Simulation summary

atomic Cl on the bare ($\bar{1}$11) surface of monoclinic ZrO$_{2}$ (coverage 0.75 per nm²) was studied in ωB97M-V//r2SCAN+rVV10 (remark: not checked against measurements), where its E$_{slab}$+ads − E$_{slab}$ − E$_{ads}$,free equals -1.48 eV and its E$_{ads}$ (vs. ½ Cl$_{2}$) equals -0.22 eV.

EtI adsorbed on TiN(111), with a full layer of NH in the places of the next N (coverage 1.08 per nm², intact) was studied in rev-vdW-DF2 (remark: not checked against measurements; an idealized termination), where its E$_{slab}$+ads − E$_{slab}$ − E$_{ads}$,free equals -0.38 eV.

Within rev-vdW-DF2//r2SCAN+rVV10, C$_{2}$H$_{6}$ adsorbate on a fluorinated α-Al$_{2}$O$_{3}$(0001) slab, 15.3 bridging F atoms/nm² (coverage 0.73 per nm², intact) (remark: not checked against measurements) is found to have an E$_{slab}$+ads − E$_{slab}$ − E$_{ads}$,free of -0.15 eV.

Within optB88-vdW//rev-vdW-DF2, C2H6 adsorbed on Si-terminated C54-TiSi2(111) (remark: the same calculation in rev-vdW-DF2 missed its lab check) is found to have a chemisorption or physisorption energy (negative if bound) of -0.27 eV and a reaction energy of formation from gaseous CH$_{4}$ and gaseous H$_{2}$ of 0.44 eV.

Within optB88-vdW//rev-vdW-DF2, Al(N(CH3)2)2(EtCp) adsorbed on Al/Ni-terminated NiAl(110) (remark: the same calculation in rev-vdW-DF2 missed its lab check) is found to have a chemisorption or physisorption energy (negative if bound) of -2.73 eV and a ΔE$_{form}$ (ref. Al(s), CH$_{4}$(g), NH$_{3}$(g), H$_{2}$(g)) of 7.26 eV.

N2 adsorbed on α-cristobalite SiO2(101) with 4.9 Si-CH3 per nm² (coverage 0.61 per nm², intact) was studied in HSE06-D3//r2SCAN+rVV10 (remark: not checked against measurements), where its E$_{slab}$+ads − E$_{slab}$ − E$_{ads}$,free equals -0.13 eV.

Within RPBE//rev-vdW-DF2, CH3 adsorbed on Mo(321) precovered with 5.4 C per nm² (1.11 nm² cell) (remark: the same calculation in rev-vdW-DF2 missed its lab check on clean surfaces; the surface itself rearranges; the layer rearranges into a lower form than its reference) is found to have a chemisorption or physisorption energy (negative if bound) of -2.61 eV and a coverage-induced change in adsorption energy from the clean surface (positive if weaker) of -0.27 eV.

CoO adsorbed on Co(0001) was studied in RPBE//rev-vdW-DF2 (remark: the same calculation in rev-vdW-DF2 missed its lab check), where its chemisorption or physisorption energy (negative if bound) equals -3.54 eV and its formation energy relative to Co(s), H$_{2}$O(g) and H$_{2}$(g) equals 1.32 eV.

HNMe2 adsorbed on bare monoclinic HfO2(001) (coverage 0.95 per nm², intact) was studied in ωB97M-V//r2SCAN+rVV10 (remark: the surface is metastable, as it has a lower form), where its E$_{slab}$+ads − E$_{slab}$ − E$_{ads}$,free equals -1.76 eV.

CO adsorbed on bare Ti(0001) (coverage 0.84 per nm², intact) was studied in RPBE (remark: the same calculation in r2SCAN+rVV10 missed its lab check; the slab's magnetism is unchecked), where its E$_{slab}$+ads − E$_{slab}$ − E$_{ads}$,free equals -2.70 eV.

Within HSE06-D3//r2SCAN+rVV10, AlCl3 adsorbed on bare zinc-blende ZnS(110) (coverage 0.82 per nm², intact) (remark: the same calculation in r2SCAN+rVV10 missed its lab check; counts from the monomer, though the vapour can be largely dimers) is found to have an E$_{slab}$+ads − E$_{slab}$ − E$_{ads}$,free of -2.22 eV.

Within rev-vdW-DF2, surface-bound SiH$_{2}$F$_{2}$ on silicon-terminated NiSi$_{2}$(111) (remark: this method missed its lab check) is found to have a chemisorption or physisorption energy (negative if bound) of -0.22 eV and a formation energy taking HF(g), SiH$_{4}$(g) and H$_{2}$(g) as reference states of -2.69 eV.

Ru(EtCp)(dmpd) adsorbed on Ru(0001) precovered with 1.3 dmpd per nm² (1.59 nm² cell, dmpd: 2,4-dimethylpentadienyl) was studied in rev-vdW-DF2 (remark: this method missed its lab check on clean surfaces), where its chemisorption or physisorption energy (negative if bound) equals -1.17 eV.

N$_{2}$O/r-TiO$_{2}$(110) (clean) (coverage 0.87 per nm², intact) was studied in RPBE-D3//r2SCAN+rVV10 (remark: depends on the slab's thickness), where its E$_{slab}$+ads − E$_{slab}$ − E$_{ads}$,free equals -0.31 eV.

PhSH adsorbed on bare Cu(111) (coverage 1.14 per nm², intact) was studied in r2SCAN+rVV10 (remark: this method missed its lab check), where its E$_{slab}$+ads − E$_{slab}$ − E$_{ads}$,free equals -1.17 eV.

atomic O/Nb(110), clean surface (coverage 0.81 per nm²) was studied in RPBE (remark: the same calculation in r2SCAN+rVV10 missed its lab check), where its E$_{slab}$+ads − E$_{slab}$ − E$_{ads}$,free equals -7.38 eV and its E$_{ads}$ (vs. ½ O$_{2}$) equals -4.48 eV.